DFT results

According to PBEsol, alpha-quartz GeO2 (P3121) (remark: doubtful) has a reciprocal of the direction-averaged inverse hole effective mass of 5.269 m_0.

According to GLLB-SC, NiAs-type magnesium telluride (ε_[1-100] = +1%, uniaxial) has a reciprocal of the direction-averaged inverse hole effective mass of 0.363 m_0.

At the r²SCAN level, CrBrI2 (Amm2, no. 38) (remark: not the ground state; doubtful) shows a reciprocal of the direction-averaged inverse hole effective mass of 1.234 m_0.

At the PBEsol level, Sn2MgO3 (Pmn21, no. 31) (+1% biaxial strain parallel to (001)) shows a reciprocal of the direction-averaged inverse hole effective mass of 0.502 m_0, a median energy of optical transitions of 3.494 eV, an E_strained − E_unstrained of 0.520 meV per atom and a direction-averaged in-plane stress σ_ip (positive for tension) of 0.555 GPa.

At the LMBJ level, BeHg2SSe2 (Imm2, no. 44) shows a reciprocal of the direction-averaged inverse hole effective mass of 0.281 m_0.

At the r²SCAN level, CaSiCl6 (Fm-3m) (remark: doubtful) shows a reciprocal of the direction-averaged inverse hole effective mass of 1.734 m_0.

At the r2SCAN+D3(BJ) level, InAlPAs (P3m1) shows a reciprocal of the direction-averaged inverse hole effective mass of 0.244 m_0.

According to PBEsol, TlAlW2O8 (P-3m1, no. 164) (remark: doubtful) has a reciprocal of the direction-averaged inverse hole effective mass of 2.115 m_0.

According to rVV10, C7H4Br2O (P21/m) (+3% biaxial strain in the (010) plane) has a reciprocal of the direction-averaged inverse hole effective mass of 1.341 m_0, an E_strained − E_unstrained of 2.094 meV per atom and a direction-averaged in-plane stress σ_ip (positive for tension) of 0.784 GPa.

At the TASK level, COTe (R3m, no. 160) (ε_[11-20] = +1%, uniaxial) (remark: doubtful) shows a reciprocal of the direction-averaged inverse hole effective mass of 2.128 m_0.

At the TM level, MgP2 (Cmce, no. 64) shows a reciprocal of the direction-averaged inverse hole effective mass of 0.917 m_0.

At the r²SCAN level, Mg2Pb3S3Se2 (Imm2, no. 44) shows a reciprocal of the direction-averaged inverse hole effective mass of 0.266 m_0.